Computed values

When a surface Ga atom (bonded to 5 O, and to C of the adsorbate; 1.6 Å below the adsorbate-free surface's top heavy atom) beside the adsorbed product of the step O-GaMe2* → O-Ga(CH2)* + CH4 (earlier: GaMe3 binds at O-H and loses Me as CH4) on hydroxylated β-Ga2O3(010) (5.8 terminal OH/nm², 5.8 bridging OH/nm²) (adsorption density 0.73 nm⁻²) is calculated with r2SCAN ΔSCF on r2SCAN+rVV10 geometries (remark: its lab check passed, but had no case like this; the product may have lower forms), the XPS chemical shift of Ga 2p3/2 from the substrate component is -0.31 eV, the Ga 2p3/2 XPS shift due to initial-state effects, measured from the substrate's own peak is -0.24 eV and the final-state contribution to the Ga 2p3/2 core-level shift relative to the substrate peak is -0.07 eV.
We ran r2SCAN ΔSCF on r2SCAN+rVV10 geometries on a surface Ga atom (bonded to 3 N, and to O of the adsorbate; 0.1 Å below the adsorbate-free surface's top heavy atom) beside reacted AlMe2(OiPr) (split into C4H10AlO (on Ga and N) and CH3 (on Ga)) on bare GaN(10-10) (coverage 1.01 per nm²) (remark: its lab check passed, but had no case like this; other products may be lower) and found that its XPS chemical shift of Ga 2p3/2 from the substrate component is 0.31 eV, its Ga 2p3/2 XPS shift due to initial-state effects, measured from the substrate's own peak is 0.10 eV and its final-state contribution to the Ga 2p3/2 core-level shift relative to the substrate peak is 0.21 eV.